Calculated properties

Calculations on a surface Hf atom (bonded to 5 F and 2 O; 1.7 Å below the adsorbate-free surface's top heavy atom) beside reacted XeF2 (split into Xe (with no bond to the surface) and 2 × F (on Hf)) on amorphous HfO2 surface at a coverage of 6.7 F atoms per nm² (coverage 0.84 per nm²) with HSE06 ΔSCF on r2SCAN+rVV10 geometries (remark: its lab check passed, but had no case like this; one small patch, and a learned potential made the glass; the surface is metastable, as it has a lower form; its calibration, in a metal, may not carry over; other products may be lower; less sure for a transition metal in a compound) yield a Hf 4f7/2 binding energy (referenced to the vacuum level of the adsorbate-free surface, calibrated to one measured line) of 24.12 eV.